Calculated properties

formula  system  method  remark  valence band maximum relative to the vacuum above [eV]  conduction band minimum relative to the vacuum above [eV]
single-layer α-In2Se3-structured In2Se2Te with atomic planes Se/In/Se/In/Te from the bottom up  top-tetrahedral reversed form strained to the lattice of the bottom-tetrahedral polar form  DFT (PBEsol)  not checked against measurements  -5.033  -3.690